First-principles data

formula  space group  functional  result
Zr3S  Cmcm, no. 63  r2SCAN  Im ε_inter at ħω = 3 eV 15; Im ε_inter at ħω = 5 eV 9.1
Mg4RhPtSn2  P-6m2, no. 187  r2SCAN  Im ε_inter at ħω = 3 eV 12; Im ε_inter at ħω = 5 eV 7.4
SeBr2Cl3F6  C2/m, no. 12  r²SCAN+rVV10  Im ε_inter at ħω = 3 eV 2.1; Im ε_inter at ħω = 5 eV 0.52
Sr2Pd4BiAs3  P-4m2, no. 115  r2SCAN  Im ε_inter at ħω = 3 eV 5.4; Im ε_inter at ħω = 5 eV 6.6
TaW2Mo5  I4/mmm  r2SCAN  Im ε_inter at ħω = 0.5 eV 29; Im ε_inter at ħω = 0.75 eV 25; Im ε_inter at ħω = 1 eV 24; Im ε_inter at ħω = 1.25 eV 30; Im ε_inter at ħω = 1.5 eV 33; Im ε_inter at ħω = 2 eV 25
ScTi2Pd8  C2/m, no. 12  r2SCAN  Im ε_inter at ħω = 0.5 eV 66; Im ε_inter at ħω = 0.75 eV 48; Im ε_inter at ħω = 1 eV 36; Im ε_inter at ħω = 1.25 eV 29; Im ε_inter at ħω = 1.5 eV 27; Im ε_inter at ħω = 2 eV 26
Er2Al  Pnma, no. 62  r2SCAN  Im ε_inter at ħω = 0.5 eV 52; Im ε_inter at ħω = 0.75 eV 41; Im ε_inter at ħω = 1 eV 36; Im ε_inter at ħω = 1.25 eV 34; Im ε_inter at ħω = 1.5 eV 25; Im ε_inter at ħω = 2 eV 18
CaAgIn  P-62m, no. 189  r2SCAN  Im ε_inter at ħω = 3 eV 7.9; Im ε_inter at ħω = 5 eV 3.2
Ta3RhBe8  P3m1, no. 156  r2SCAN  Im ε_inter at ħω = 3 eV 17; Im ε_inter at ħω = 5 eV 8.5
Mg3Au2Ga  Immm, no. 71  r2SCAN  Im ε_inter at ħω = 3 eV 9.2; Im ε_inter at ħω = 5 eV 3.3
Y8Ga3Se4S  R-3m, no. 166  r2SCAN  Im ε_inter at ħω = 0.5 eV 45; Im ε_inter at ħω = 0.75 eV 32; Im ε_inter at ħω = 1 eV 20; Im ε_inter at ħω = 1.25 eV 16; Im ε_inter at ħω = 1.5 eV 12; Im ε_inter at ħω = 2 eV 8.8
Hf2Zn2Al  Cmmm, no. 65  r2SCAN  Im ε_inter at ħω = 0.5 eV 49; Im ε_inter at ħω = 0.75 eV 47; Im ε_inter at ħω = 1 eV 43; Im ε_inter at ħω = 1.25 eV 30; Im ε_inter at ħω = 1.5 eV 24; Im ε_inter at ħω = 2 eV 18
Zr4GaC2S  P-6m2  r2SCAN  Im ε_inter at ħω = 0.5 eV 41; Im ε_inter at ħω = 0.75 eV 33; Im ε_inter at ħω = 1 eV 31; Im ε_inter at ħω = 1.25 eV 28; Im ε_inter at ħω = 1.5 eV 21; Im ε_inter at ħω = 2 eV 14
Mg2Au6ZnAl  P-1, no. 2  r2SCAN  Im ε_inter at ħω = 3 eV 8.2; Im ε_inter at ħω = 5 eV 4.4
Y3InO  P63/mmc  r2SCAN  Im ε_inter at ħω = 3 eV 7.5; Im ε_inter at ħω = 5 eV 5.9
MgNiAl3  P21/m  r2SCAN  Im ε_inter at ħω = 3 eV 16; Im ε_inter at ħω = 5 eV 5.0
Sc4NiCu2Ga  R-3m  r2SCAN  Im ε_inter at ħω = 3 eV 10; Im ε_inter at ħω = 5 eV 10
Li6Pt2Cu  R-3m  r2SCAN  Im ε_inter at ħω = 3 eV 11; Im ε_inter at ħω = 5 eV 3.0
Ca2MgPt7P3  I-4m2, no. 119  r2SCAN  Im ε_inter at ħω = 3 eV 12; Im ε_inter at ħω = 5 eV 6.8
YAg2Si2  I4/mmm  r2SCAN  Im ε_inter at ħω = 3 eV 13; Im ε_inter at ħω = 5 eV 9.0
NbBeBi  Cmcm  r²SCAN+rVV10  Im ε_inter at ħω = 3 eV 19; Im ε_inter at ħω = 5 eV 8.5
Cu6ZnO8  Fm-3m, no. 225  r2SCAN  Im ε_inter at ħω = 3 eV 6.0; Im ε_inter at ħω = 5 eV 2.8
Zr6GeAs3P2  C2/m, no. 12  r2SCAN  Im ε_inter at ħω = 3 eV 12; Im ε_inter at ħω = 5 eV 11
Pr2WC2  P4_2/mnm, no. 136  r2SCAN  Im ε_inter at ħω = 3 eV 12; Im ε_inter at ħω = 5 eV 9.8